Calculated properties

r2SCAN meta-GGA predicts that K2PtTe2 in Immm (remark: another defect is cheaper) has an energy of the cheapest swap of two unlike atoms of 2.68 eV.

r2SCAN+rVV10 predicts that In4Sb3P in Pmm2 has an energy of the cheapest swap of two unlike atoms of 1.66 eV.

r2SCAN meta-GGA predicts that Lu3MgCo2 in P4/mmm has an energy of the cheapest swap of two unlike atoms of 1.38 eV.

r2SCAN meta-GGA gives Cu2ZrSeS2 in C2/m an energy of the cheapest swap of two unlike atoms of 1.47 eV.

r2SCAN+rVV10 gives AgBi3S5 in C2/m an energy of the cheapest swap of two unlike atoms of 0.08 eV.

r2SCAN meta-GGA gives Mn3As in Cmcm (elements: metals) an energy of the cheapest swap of two unlike atoms of 0.45 eV.

r2SCAN+rVV10 predicts that BaGaAlS4 in P4/nbm has an energy of the cheapest swap of two unlike atoms of -0.06 eV.

r2SCAN meta-GGA gives ScAsS in Pnma (elements: metals) an energy of the cheapest swap of two unlike atoms of 3.13 eV.

r2SCAN+rVV10 gives Cd2SnGeP4 in I-4 an energy of the cheapest swap of two unlike atoms of 0.09 eV.

r2SCAN meta-GGA gives Tm3Mg2Al in Cmmm an energy of the cheapest swap of two unlike atoms of -0.03 eV.

r2SCAN+rVV10 predicts that Bi8Te3 in R-3m has an energy of the cheapest swap of two unlike atoms of 0.11 eV.

r2SCAN meta-GGA predicts that Pd2In in Pnma has an energy of the cheapest swap of two unlike atoms of 1.32 eV.

r2SCAN+rVV10 predicts that Hg2GeSe4 in I-4 has an energy of the cheapest swap of two unlike atoms of 1.25 eV.

r2SCAN meta-GGA gives CaAl2C2 in P-3m1 an energy of the cheapest swap of two unlike atoms of 5.55 eV.

r2SCAN meta-GGA gives V2Co21B6 in Fm-3m an energy of the cheapest swap of two unlike atoms of 0.61 eV.

r2SCAN meta-GGA gives FeCoB in Ima2 (elements: metals) an energy of the cheapest swap of two unlike atoms of 0.07 eV.